Simulation summary

Task: estimate the DD-RSH-CAM result for Ni on Ga's site in Ga3AlP4 (space group P-43m) (an ordered alloy).
Answer: d_min(Ni–P), q = 0 2.36 Å, off-center displacement of Ni (charge state 0) 0.06 Å, d_min(Ni–P), q = -1 2.36 Å and off-center displacement of Ni (charge state -1) 0.10 Å